First-principles data

## ordered Y<sub>3</sub>Sc<sub>0.5</sub>In<sub>0.5</sub>N<sub>4</sub> (P2/m), V<sub>Y</sub><sup>0</sup> (site 4 of 4), 32-atom cell
LDA results
remark: doubtful
net spin magnetic moment per cell: 0.000 μ_B
largest single-site spin moment (m<sub>max</sub>): 0.000 μ_B

## MgZrNb2O8 (P2), V substituting for Zr, 1 in 4
optPBE-vdW results
net spin magnetic moment per cell: 0.999 μ_B
largest single-site spin moment (m<sub>max</sub>): 0.916 μ_B

## GdMnGe<sub>2</sub>O<sub>7</sub> (Cmme), F<sub>O</sub> (next to 2 Ge), 1 in 28
r2SCAN results
net spin magnetic moment per cell: 45 μ_B
largest single-site spin moment (m<sub>max</sub>): 6.931 μ_B

## GeSiO4 (Cmmm), Br substituting for O (next to 1 Ge and 2 Si), 1 in 16
LDA results
remark: doubtful: the moment doesn't fit the electron count, so bands are partly filled on this k-mesh
net spin magnetic moment per cell: 0.553 μ_B
largest single-site spin moment (m<sub>max</sub>): 0.146 μ_B